Formula & Symmetry & Method & Remark & Energy of formation [eV per atom] \\
\hline
RuAg$_4$Cu$_5$ & P3m1 & PET-OMat-S (machine-learned potential) & - & 0.18 \\
Sc2Co3Si & P63/mmc & SCAN & doubtful: it includes the strain energy of another functional's geometry & -0.55 \\
YAu4Hg2 & I4/mmm & DFT (PBEsol) & - & -0.36 \\
Sn$_6$Ge$_7$C$_3$ & Pm & DFT (PBEsol) & - & 0.45 \\
Mg$_4$CdBeS$_6$ & P2/m & DFT (PBEsol) & - & -1.14 \\
Au$_6$InSb & I4/mmm & WC & - & -0.03 \\
SrNi$_3$O$_4$ & Cmmm & DFT (PBEsol) & - & -1.24 \\
NbIrPb & F$\bar{4}$3m & r2SCAN+SOC & doubtful: it includes the strain energy of another functional's geometry & -0.28 \\
ZrSi2-type HfGe$_2$ & - & optB88-vdW & doubtful: it includes the strain energy of another functional's geometry & -0.40 \\
AgCuPS$_4$ & I$\bar{4}$ & mBEEF & doubtful: it includes the strain energy of another functional's geometry & -0.23 \\
Pb5SSe3Te & R3m & PET-OMat-S (machine-learned potential) & - & -0.53 \\
MnAg7 & I4/mmm & DFT (PBEsol) & - & 0.11 \\